Calculated properties

Within PW91+U, SrFeCO2 [P4/mmm] (-4.5% uniaxial strain along [001], other dimensions held) is found to have a theoretical VBM–CBM gap of 0.00 eV.
MgGePBi [R3m] (at 2 GPa) was studied in revPBE, where its theoretical VBM–CBM gap equals 0.00 eV.
Within GW (G0W0 from LDA), SrTiO3 [Amm2] (-1.5% uniaxial strain along [001]) is found to have a theoretical VBM–CBM gap of 3.54 eV. When unstrained SrTiO3 (perovskite) is measured, the band gap is 3.2 eV (indirect, approximate).
WSiC2 [P63mc] (-1.2% biaxial strain in the (10-10) plane) was studied in GGA-PBEsol, where its theoretical VBM–CBM gap equals 0.00 eV.
TiGeO4 [Cmmm] was studied in HSE06 hybrid DFT, where its theoretical VBM–CBM gap equals 2.59 eV.
ordered Mg0.75Zn0.25Te [P-43m] was studied in GGA-PBE, where its theoretical VBM–CBM gap equals 1.80 eV.
Within revPBE+D3(BJ), ordered ZnGe0.5Si0.5N2 [Pc] (+3% biaxial strain in the (010) plane, other dimensions held) is found to have a theoretical VBM–CBM gap of 2.40 eV.
CsInOS [Pmm2] (at 4.5 GPa) was studied in HSE06@PBE, where its theoretical VBM–CBM gap equals 1.41 eV.